Compound  System  Theory  Remark  Result
nitrogen-doped Si3Ge (P-4m2) with [N_Si] = 1.5×10²¹ cm⁻³ (4.17% of that sublattice)  ordered alloy, periodic array of neutral dopants, site beside 4 Si, at the undoped r2SCAN lattice, site symmetry m, no spin-orbit coupling  TASK on r2SCAN geometries  not checked against measurements; another form is close in energy, and other methods may prefer it; other states lie between the host-like edges  computed bandgap shift upon doping, measured between the host-like band edges 0.101 eV
the reaction Mo(OH)* → Mo* + OH* on Mo(321)  -  optB88-vdW//rev-vdW-DF2  the same calculation in rev-vdW-DF2 missed its lab check  reaction barrier measured from the adsorbed reactant 0.48 eV
non-crystalline In–Ga–Zn oxide with [In]:[Ga]:[Zn] = 3:1:1  O atom (bonded to 2 In, 1 Ga and 1 Zn; 3.99 Å from the defect) at an O vacancy holding one H (charge +1; as H on metal; the missing O was bonded to 1 In and 3 Zn; nearest metals Zn at 2.0 Å, Zn at 2.1 Å, Zn at 2.4 Å, In at 2.5 Å and In at 3.0 Å)  HSE06 on r2SCAN geometries  such values missed their lab check; a learned potential made the glass  C_Q (e²qQ/h) of ¹⁷O 2.38 MHz
polar Pca2₁ phase of Hf0.5Zr0.5O2 with 6.25 cat.% Y and compensating vacancies on 1.56% of O sites  film orientation (111), biaxial strain +3%, one Hf15Zr15Y2O63 SQS, switching path: uniform, polar ↔ spacer layer swap  r2SCAN+rVV10  -  mean displacement of the anion sublattice relative to the cation sublattice 0.423 Å; effective anion charge averaged over the switching path -1.94 e
CuCl adsorbed on Al-terminated θ-CuAl2(001) precovered with 2.7 Al per nm²  supercell area of 1.46 nm²  RPBE//rev-vdW-DF2  the same calculation in rev-vdW-DF2 missed its lab check on clean surfaces; the surface itself rearranges; an adsorbed state may be short-lived  energy of adsorption (negative = exothermic) -3.24 eV
freestanding (100)-oriented tetragonal ZrO2 (P42/nmc) thin film with a thickness of 8 cation layers  indexed with a = 3.6 Å, b = 3.6 Å, c = 5.2 Å, coverage of 5 H2O per 37 Å² on each surface  one-shot HSE06 on r2SCAN+rVV10 orbitals and geometries  not checked against measurements; some molecules are loosely bound and turn easily; sensitive to the arrangement of H; the k-mesh can miss a band edge  ionisation energy (mean of both faces) 6.79 eV; mean electron affinity of the two faces 0.93 eV; computed band-gap energy (counting any surface states) 5.87 eV
gas-phase dissociation Pt(acac) → Pt + acac  acac: acetylacetonato  PBE0-D3(BJ)//ωB97X-D3(BJ)  not checked against measurements; a ground state's spin is unsure  BDE(0 K) 2.85 eV
InGaZnO4 in a low-density amorphous state at 4.75 g/cm³  Ga atom (bonded to 4 O; 3.96 Å from the defect) at an O vacancy holding one H (charge -1; as H on metal; the missing O was bonded to 2 In and 1 Ga; nearest metals Ga at 1.7 Å, In at 2.6 Å, Ga at 3.2 Å, Zn at 3.3 Å and In at 3.5 Å)  HSE06 on r2SCAN geometries  such values missed their lab check; a learned potential made the glass; it may ionize in a larger cell; metals trap two of the electrons, and in HSE06 such forms are almost never as stable as charge +1  ⁷¹Ga QCC (C_Q) 21.2 MHz
layered hexagonal polymorph of AlN (kept unbuckled) containing 8.33% calcium in its cation sublattice and 8.33% oxygen in its anion sublattice  zero stress, one Al44Ca4N44O4 special quasirandom structure (SQS)  DFT-PBEsol  the same calculation in HSE06 missed its lab check  computed band-gap energy (counting any defect levels) 2.88 eV
AlMe3 adsorbed on α-cristobalite SiO2(101) with 2.4 OSiMe3 and 2.4 OH per nm²  coverage 0.61 per nm², intact  ωB97M-V//r2SCAN+rVV10  not checked against measurements; distant slab atoms move, so it may depend on the cell's size; one of several forms of this termination  adsorption energy relative to ½ Al2Me6 -0.57 eV
HfO2:Si (6.25 cat%) in the monoclinic P21/c phase  +3% biaxial strain relative to the polar phase's (001) plane, lowest-energy orientation for this phase, one Hf30Si2O64 SQS cell  r2SCAN+rVV10  not checked against measurements  average low-frequency dielectric constant at constant strain 17.5; static permittivity normal to the film at fixed strain, with its long axis in the film's plane and its twofold axis in the film's plane 19.0; one third of the trace of the optical dielectric tensor 4.47; smallest principal component of the clamped static dielectric tensor 15.0; intermediate principal value of the clamped static dielectric tensor 18.0; greatest principal value of the static relative permittivity tensor at zero strain change 19.4
an isolated pair of neutral La and Lu atoms  lowest electronic state found  scalar-relativistic r2SCAN  -  highest occupied orbital eigenvalue εH at 2.6 Å -2.68 eV